GGA-PBEsol gives tetragonal MnCo<sub>4</sub>Al<sub>5</sub> (space group P4/mmm) an atomic volume of 11.5 Å³ per atom.
TM gives tetragonal Zr<sub>2</sub>Sn (space group P4/nmm) an atomic volume of 22.6 Å³ per atom.
HSE06 predicts that trigonal ordered Si<sub>0.5</sub>Ge<sub>0.5</sub> (space group P3m1) has an atomic volume of 21.4 Å³ per atom.
GGA-PBEsol predicts that monoclinic MnNb<sub>4</sub> (space group C2/m) has an atomic volume of 16.1 Å³ per atom.
PET-OMat-S (machine-learned potential) gives tetragonal Ni<sub>8</sub>CuRhAl<sub>10</sub> (space group I4/mmm) (+4.5% biaxial strain in the (001) plane) an atomic volume of 12.7 Å³ per atom.
GGA-PBEsol predicts that rhombohedral V<sub>6</sub>AgSe<sub>8</sub> (space group R-3) has an atomic volume of 18.3 Å³ per atom.
r²SCAN predicts that YRh2P2 (space group P4/nmm) has an atomic volume of 15.9 Å³ per atom.
MEAM (force field) gives tetragonal MnCo (space group P4/mmm) (remark: not the ground state) an atomic volume of 11.4 Å³ per atom.